The reaction BH3(g) → BH2* + H* (dissociative adsorption; BH2 goes to the Si rest atom and H to the Si adatom) at an adatom and the nearest rest atom (bare Si and bare Si) on clean silicon (111) surface with a 2×2 array of adatoms (surface supercell of 1.54 nm²) was studied in r²SCAN+rVV10, where its product-state bond length of the newly formed B–Si bond equals 1.98 Å and its product-state bond length of the newly formed H–Si bond equals 1.50 Å.